Ga4N3As (space group Cm, #8)
functional: GGA-PBEsol
cell volume per atom: 14 A^3/atom

Mn5Si3-type pentaniobium trisilicide, Pb dopant on a Si site, site fraction 1/12
functional: r²SCAN
remark: doubtful: the average over energy may be far from the value at the Fermi level itself, and can even change the other way
near-Fermi-level density of states (DOS, window half-width ≈ 0.4 eV): 0.549 states/eV per atom

ScAl2N3 (space group P3m1, #156), neutral N vacancy (site 4 of 6), 48-atom cell, chemical potentials of the pure elements
functional: PET-OMat-S (machine-learned potential)
E_form: 4.0 eV

SrLaAuIn (space group F-43m, #216), Ca dopant on a La site, site fraction 1/8
functional: GGA-PBEsol
near-Fermi-level density of states (DOS, window half-width ≈ 0.4 eV): 0.664 states/eV per atom

D022 TiAl3 (space group I4/mmm), Mo substituting for Ti, 1 in 9
functional: HSE
substitution energy: 0.1 eV

magnesium sulfide (space group Cm, #8)
functional: r²SCAN
electron band mass: 0.28 mₑ

Cs2TcCl4I2 (space group I4/mmm, #139), neutral Cs vacancy, cell size N_atoms = 36
functional: MS1
near-Fermi-level density of states (DOS, window half-width ≈ 0.4 eV): 0.893 states/eV per atom

BaAg2VS4 (space group I222, #23)
functional: GGA-PBEsol
ΔEf: -0.9 eV/atom